Computed values

According to a mean-field microkinetic model on rev-vdW-DF2 (worse than guessing on published processes), thermal atomic layer deposition of Mo5Si3 from MoF5, followed by Si2Cl6 and then H2, on the Si-terminated Mo5Si3(110) surface (doses: 10 Pa for 2 s then 100 Pa for 10 s then 100 Pa for 10 s, with 5 s purges) (remark: this model missed its lab check; growth from the precursor alone may be false; saturation is unsure, as dense layers rebuild the surface; no growth of Mo5Si3; that may be false, as this functional puts deposition too far uphill) has a net areal density of Mo atoms added per cycle at 200 °C of 0.00 atoms/nm², a net areal density of Si atoms added per cycle at 200 °C of 0.00 atoms/nm², a net areal density of Mo atoms added per cycle at 300 °C of 0.00 atoms/nm² and a net areal density of Si atoms added per cycle at 300 °C of 0.00 atoms/nm².

According to a mean-field microkinetic model on r2SCAN+rVV10//rev-vdW-DF2 (worse than guessing on published processes), molybdenum growth on Mo(110) by thermal ALD with sequential pulses of Mo((CH3)3CN)2Cl2 and O3 (doses: 10 Pa for 2 s then 100 Pa for 10 s, with 5 s purges) (remark: this model missed its lab check; the model has no sink for the precursor's carbon, so any that stays limits growth; saturation is unsure, as dense layers rebuild the surface; no growth of Mo, with solid MoO2 favoured; that may be false, as this functional puts deposition too far uphill) has a net areal density of Mo atoms added per cycle at 100 °C of 0.00 atoms/nm².